Calculated properties

Calculations on Ba2Pd4ZnGa3 (space group P-4m2) with r2SCAN meta-GGA yield an occupation n_4s per Ga atom of 1.4, a DOS-weighted average of E − EF over occupied Ga 4s states of -6.28 eV, an occupation n_4p per Ga atom of 2.3 and a DOS-weighted average of E − EF over occupied Ga 4p states of -2.56 eV.
With r2SCAN meta-GGA, we obtain for Ac₂MgRhO₆ (space group P2₁/c) an occupation n_4d per Rh atom of 6.9, a DOS-weighted average of E − EF over occupied Rh 4d states of -3.49 eV, an occupation n_6d per Ac atom of 1.1, a DOS-weighted average of E − EF over occupied Ac 6d states of -3.62 eV, an occupation n_5f per Ac atom of 0.4 and a DOS-weighted average of E − EF over occupied Ac 5f states of -3.27 eV.
With r2SCAN meta-GGA, we obtain for Sr3Pd3Ga2 (space group Cmcm) an occupation n_4d per Pd atom of 9.5, a DOS-weighted average of E − EF over occupied Pd 4d states of -2.99 eV, an occupation n_4s per Ga atom of 1.5, a DOS-weighted average of E − EF over occupied Ga 4s states of -6.14 eV, an occupation n_4p per Ga atom of 2.4 and a DOS-weighted average of E − EF over occupied Ga 4p states of -2.35 eV.
With r2SCAN meta-GGA, we obtain for Pd₆Au₂Bi (space group C2/m) an occupation n_6p per Bi atom of 3.0 and a DOS-weighted average of E − EF over occupied Bi 6p states of -4.56 eV.
Calculations on LaAlIrO₆ (space group P3̄1c) with r2SCAN meta-GGA yield an occupation n_5d per La atom of 1.0, a barycentre of the filled part of the La 5d band referenced to the valence band edge Ev of -3.46 eV, an occupation n_4f per La atom of 0.2, a barycentre of the filled part of the La 4f band referenced to the valence band edge Ev of -2.30 eV, an occupation n_3p per Al atom of 0.6 and a barycentre of the filled part of the Al 3p band referenced to the valence band edge Ev of -4.37 eV.
Calculations on GdMoN₃ (space group C2/c) with r2SCAN meta-GGA yield an occupation n_2p per N atom of 4.0 and a barycentre of the filled part of the N 2p band referenced to the valence band edge Ev of -2.25 eV.
Calculations on La₃Cu₄Ga₇ (space group C2/m) with r2SCAN meta-GGA yield an occupation n_4s per Ga atom of 1.1, a DOS-weighted average of E − EF over occupied Ga 4s states of -6.28 eV, an occupation n_4p per Ga atom of 2.2 and a DOS-weighted average of E − EF over occupied Ga 4p states of -2.79 eV.
Calculations on Cd₂Ga₃CrO₈ (space group R3̄m) with r²SCAN+U yield an occupation n_4d per Cd atom of 9.9, a barycentre of the filled part of the Cd 4d band referenced to the valence band edge Ev of -6.64 eV, an occupation n_4s per Ga atom of 0.5, a barycentre of the filled part of the Ga 4s band referenced to the valence band edge Ev of -5.82 eV, an occupation n_4p per Ga atom of 0.7 and a barycentre of the filled part of the Ga 4p band referenced to the valence band edge Ev of -3.87 eV.
With r2SCAN meta-GGA, we obtain for Na₄PbPd₃O₈ (space group C2/m) an occupation n_2p per O atom of 5.0 and a barycentre of the filled part of the O 2p band referenced to the valence band edge Ev of -3.26 eV.
Calculations on K₂Te₄O₉ (space group P2₁/c) with r2SCAN meta-GGA yield an occupation n_2p per O atom of 5.0 and a barycentre of the filled part of the O 2p band referenced to the valence band edge Ev of -2.54 eV.
With r²SCAN+U, we obtain for CsIn2PuCl6 (space group C2) an occupation n_5p per Cs atom of 6.0, a barycentre of the filled part of the Cs 5p band referenced to the valence band edge Ev of -7.66 eV, an occupation n_5s per In atom of 1.9, a barycentre of the filled part of the In 5s band referenced to the valence band edge Ev of -2.19 eV, an occupation n_5p per In atom of 0.7 and an occupation n_6d per Pu atom of 1.8.
With r²SCAN+rVV10, we obtain for Ca₃Rh (space group Cmcm) an occupation n_4d per Rh atom of 9.1 and a DOS-weighted average of E − EF over occupied Rh 4d states of -1.79 eV.
With r2SCAN meta-GGA, we obtain for LaNiGeSi (space group Cmcm) an occupation n_4s per Ge atom of 1.3, a DOS-weighted average of E − EF over occupied Ge 4s states of -8.68 eV, an occupation n_4p per Ge atom of 2.8, a DOS-weighted average of E − EF over occupied Ge 4p states of -2.92 eV, an occupation n_3p per Si atom of 2.9 and a DOS-weighted average of E − EF over occupied Si 3p states of -3.46 eV.
With r2SCAN meta-GGA, we obtain for NdRu₄B₄ (space group I4₁/acd) an occupation n_5d per Nd atom of 2.1, a DOS-weighted average of E − EF over occupied Nd 5d states of -2.95 eV, an occupation n_4d per Ru atom of 7.2, a DOS-weighted average of E − EF over occupied Ru 4d states of -2.73 eV, an occupation n_2p per B atom of 2.4 and a DOS-weighted average of E − EF over occupied B 2p states of -4.07 eV.
With r2SCAN meta-GGA, we obtain for Ca2Pd3InGa4 (space group P-4m2) an occupation n_4s per Ga atom of 1.2, a DOS-weighted average of E − EF over occupied Ga 4s states of -6.46 eV, an occupation n_4p per Ga atom of 2.3 and a DOS-weighted average of E − EF over occupied Ga 4p states of -2.81 eV.
With r2SCAN meta-GGA, we obtain for Mg₅Ag₂ (space group C2/c) an occupation n_4d per Ag atom of 9.9 and a DOS-weighted average of E − EF over occupied Ag 4d states of -5.41 eV.
With r2SCAN meta-GGA, we obtain for Zn₂In (space group Fd3̄m) an occupation n_3d per Zn atom of 10, a DOS-weighted average of E − EF over occupied Zn 3d states of -7.98 eV, an occupation n_5s per In atom of 1.5, a DOS-weighted average of E − EF over occupied In 5s states of -5.06 eV, an occupation n_5p per In atom of 2.6 and a DOS-weighted average of E − EF over occupied In 5p states of -4.09 eV.
With r2SCAN meta-GGA, we obtain for LaZr₄S₈ (space group R3̄m) an occupation n_5d per La atom of 1.8, an occupation n_4f per La atom of 0.3, a DOS-weighted average of E − EF over occupied La 4f states of -2.65 eV, an occupation n_4d per Zr atom of 2.8, an occupation n_3p per S atom of 4.6 and a DOS-weighted average of E − EF over occupied S 3p states of -4.13 eV.
With r²SCAN+rVV10, we obtain for C₅H₃Cl₂HgI₂N (space group C2/c) an occupation n_5d per Hg atom of 9.9, a barycentre of the filled part of the Hg 5d band referenced to the valence band edge Ev of -6.04 eV, an occupation n_2p per C atom of 2.7, a barycentre of the filled part of the C 2p band referenced to the valence band edge Ev of -5.84 eV, an occupation n_2p per N atom of 3.5 and a barycentre of the filled part of the N 2p band referenced to the valence band edge Ev of -4.65 eV.
With r2SCAN meta-GGA, we obtain for Sc₆Ir₇Ga₁₆ (space group Fm3̄m) an occupation n_3d per Sc atom of 1.9, a DOS-weighted average of E − EF over occupied Sc 3d states of -2.29 eV, an occupation n_5d per Ir atom of 8.0, a DOS-weighted average of E − EF over occupied Ir 5d states of -3.30 eV, an occupation n_4s per Ga atom of 1.1 and a DOS-weighted average of E − EF over occupied Ga 4s states of -7.40 eV.
Calculations on YCu₂Ge (space group Cmcm) with r2SCAN meta-GGA yield an occupation n_4p per Ge atom of 3.4 and a DOS-weighted average of E − EF over occupied Ge 4p states of -2.84 eV.
Calculations on Na₂SbF₅ (sodium pentafluoroantimonate(III)) (space group P2₁2₁2₁) with r2SCAN meta-GGA yield an occupation n_5s per Sb atom of 1.6, a barycentre of the filled part of the Sb 5s band referenced to the valence band edge Ev of -5.16 eV, an occupation n_5p per Sb atom of 1.2, a barycentre of the filled part of the Sb 5p band referenced to the valence band edge Ev of -3.67 eV, an occupation n_2p per F atom of 5.7 and a barycentre of the filled part of the F 2p band referenced to the valence band edge Ev of -3.25 eV.
With r2SCAN meta-GGA, we obtain for Fe₄Rh₅ (space group I4/mmm) an occupation n_3d per Fe atom of 6.5, a DOS-weighted average of E − EF over occupied Fe 3d states of -3.26 eV, an occupation n_4d per Rh atom of 8.3 and a DOS-weighted average of E − EF over occupied Rh 4d states of -2.76 eV.
With r2SCAN meta-GGA, we obtain for FeCuZn (space group I4mm) an occupation n_3d per Fe atom of 6.8, a DOS-weighted average of E − EF over occupied Fe 3d states of -2.83 eV, an occupation n_3d per Cu atom of 9.8, a DOS-weighted average of E − EF over occupied Cu 3d states of -3.33 eV, an occupation n_3d per Zn atom of 10 and a DOS-weighted average of E − EF over occupied Zn 3d states of -7.75 eV.
With r²SCAN+rVV10, we obtain for Y₃SnSe₆ (space group Cmc2₁) an occupation n_4d per Y atom of 1.8, an occupation n_5s per Sn atom of 1.6, a DOS-weighted average of E − EF over occupied Sn 5s states of -6.98 eV, an occupation n_5p per Sn atom of 1.9, an occupation n_4p per Se atom of 4.6 and a DOS-weighted average of E − EF over occupied Se 4p states of -2.84 eV.
With r2SCAN meta-GGA, we obtain for Y3RuIn2 (space group Cmmm) an occupation n_5p per In atom of 2.3 and a DOS-weighted average of E − EF over occupied In 5p states of -2.15 eV.
With r²SCAN+U, we obtain for CeVO₃ (cerium(III) vanadium(III) oxide) (space group P2₁/c) an occupation n_2p per O atom of 4.9 and a barycentre of the filled part of the O 2p band referenced to the valence band edge Ev of -4.70 eV.
Calculations on MnHBr₄ (space group P1̄) with r²SCAN+U+rVV10 yield an occupation n_3d per Mn atom of 5.2, a barycentre of the filled part of the Mn 3d band referenced to the valence band edge Ev of -3.79 eV, an occupation n_1s per H atom of 0.6, a barycentre of the filled part of the H 1s band referenced to the valence band edge Ev of -5.15 eV, an occupation n_4p per Br atom of 5.4 and a barycentre of the filled part of the Br 4p band referenced to the valence band edge Ev of -1.89 eV.
Calculations on Sc₂RhPuO₈ (space group Cmmm) with r²SCAN+U yield an occupation n_5f per Pu atom of 4.7, a barycentre of the filled part of the Pu 5f band referenced to the valence band edge Ev of -2.57 eV, an occupation n_2p per O atom of 4.7 and a barycentre of the filled part of the O 2p band referenced to the valence band edge Ev of -3.36 eV.
Calculations on RbHoP₄O₁₂ (space group P2₁/c) with r2SCAN meta-GGA yield an occupation n_4p per Rb atom of 6.0, a barycentre of the filled part of the Rb 4p band referenced to the valence band edge Ev of -8.05 eV, an occupation n_5d per Ho atom of 1.1, a barycentre of the filled part of the Ho 5d band referenced to the valence band edge Ev of -3.47 eV, an occupation n_3p per P atom of 1.1 and a barycentre of the filled part of the P 3p band referenced to the valence band edge Ev of -5.42 eV.
Calculations on W₆AlGe (space group Pm3̄) with r2SCAN meta-GGA yield an occupation n_4p per Ge atom of 3.0 and a DOS-weighted average of E − EF over occupied Ge 4p states of -5.00 eV.
With r2SCAN meta-GGA, we obtain for hexagonal barium titanium sulfide (space group P6₃/mmc) an occupation n_5p per Ba atom of 6.0, a DOS-weighted average of E − EF over occupied Ba 5p states of -12.85 eV, an occupation n_3d per Ti atom of 2.6, an occupation n_3p per S atom of 4.9 and a DOS-weighted average of E − EF over occupied S 3p states of -2.50 eV.